crystal & space group & functional & formation enthalpy [eV per atom] \\
\hline
In2Ag3Pd3Pt3Si & Cmm2, no. 35 & DFT (PBEsol) & -0.30 \\
In3BP4 & P-4m2 & DFT-LDA & 0.01 \\
Ag2SrGeS2Se2 & C2, no. 5 & HSE06 hybrid DFT & -0.82 \\
YSeI & Pmmn, no. 59 & rVV10 & -1.86 \\